[r2SCAN+U+rVV10] monoclinic MnCaRbBr5 (space group C2/c): magnetization M = 0.00 μB/atom
[r2SCAN+U] triclinic Cr3AlFeMgO8 (space group P1): magnetization M = 0.00 μB/atom
[r2SCAN+U] rhombohedral PuCaO4 (space group R-3m): magnetization M = 0.00 μB/atom
[r2SCAN+rVV10] K2CePa2Se6 (space group C2/m): magnetization M = 0.36 μB/atom
[r2SCAN+rVV10] hexagonal Bi3Y2La3 (space group P6_3/mcm): magnetization M = 0.00 μB/atom
[r²SCAN] rhombohedral NiCo3Hf2 (space group R-3m): magnetization M = 0.54 μB/atom
[r²SCAN] cubic CeSr6O8 (space group Fm-3m): magnetization M = 0.00 μB/atom
[r²SCAN] orthorhombic PtCeH5 (space group Imm2): magnetization M = 0.00 μB/atom
[r²SCAN] orthorhombic Fe4Zr2ScGe4 (space group Immm): magnetization M = 0.00 μB/atom
[r²SCAN] orthorhombic PdCoMg4La2 (space group Amm2): magnetization M = 0.16 μB/atom
[r²SCAN] orthorhombic CoFe (space group Imma): magnetization M = 2.35 μB/atom [observed: CoFe (Pm-3m): saturation moment per atom 2.5 μB (0 K)]
[r2SCAN+rVV10] monoclinic Pu2LiRbBr8 (space group P2/m): magnetization M = 0.83 μB/atom
[r2SCAN+rVV10] rhombohedral Np3PaK4S8 (space group R-3m): magnetization M = 0.88 μB/atom
[r²SCAN] Sc3CoP2 (space group Pnma): magnetization M = 0.00 μB/atom
[r²SCAN] Y2CoAl3 (space group P63/mmc): magnetization M = 0.00 μB/atom
[r2SCAN+U] tetragonal CeBa2KF8 (space group I-4m2): magnetization M = 0.08 μB/atom
[r²SCAN] orthorhombic In3Mg2La3 (space group Immm): magnetization M = 0.00 μB/atom
[r²SCAN] tetragonal GaNi12Si3 (space group P4/mmm): magnetization M = 0.10 μB/atom
[r2SCAN+U] tetragonal VEuSrO2Br2 (space group I4mm): magnetization M = 1.00 μB/atom
[r2SCAN+U+rVV10] MnBr2Cl2 (space group C2/c): magnetization M = 0.00 μB/atom
[r²SCAN] orthorhombic MnYSi (space group Pnma): magnetization M = 0.00 μB/atom
[r²SCAN] Li5NpSe5 (space group C2/m): magnetization M = 0.00 μB/atom
[r²SCAN] TiCu3Zn4 (space group P4/mmm): magnetization M = 0.00 μB/atom
[r²SCAN] tetragonal Mg2Ba3 (space group P4/mmm): magnetization M = 0.03 μB/atom
[r2SCAN+U] tetragonal TaTiCrO6 (space group P4_2nm): magnetization M = 0.00 μB/atom
[r²SCAN] tetragonal Ag3NaCs4F12 (space group I4/mmm): magnetization M = 0.00 μB/atom
[r²SCAN] ScZr5In3 (space group P63/mcm): magnetization M = 0.13 μB/atom
[r2SCAN+U] layered perovskite MnK2F4: magnetization M = 0.00 μB/atom
[r²SCAN] La3BeVS7 (space group P63): magnetization M = 0.17 μB/atom
[r²SCAN] tetragonal Rh6NiCr (space group P4/mmm): magnetization M = 0.03 μB/atom
[r²SCAN] tetragonal UCuBa2O6 (space group I4/m): magnetization M = 0.00 μB/atom
[r²SCAN] Ag6InF12 (space group R-3): magnetization M = 0.16 μB/atom